DFT results

DFT-HSE06 gives the Si_Al defect (next to 2 As and 2 P) in AlAsGa2P2 (No. 25) (1 in 4) a theoretical widest gap near the Fermi level of 1.603 eV and a theoretical gap between filled and empty levels of 0.000 eV.